Task: estimate the r²SCAN result for Ti2Si2O7(110) surface in C2/m, no. 12.
Answer: H2O adsorption energy (ΔE_ads) at a cationic metal or metalloid center -1.02 eV, NH3 adsorption energy (ΔE_ads) at a cationic metal or metalloid center -1.15 eV and relative energy of adsorption ΔEad(H2O) − ΔEad(NH3) at a surface metal or metalloid ion 0.13 eV

Q: What does r2SCAN+U give for the (100) surface of SmVO3 in Pnma (remark: with the H2O split)?
A: The H2O adsorption energy (ΔE_ads) at a cationic metal or metalloid center is -1.98 eV.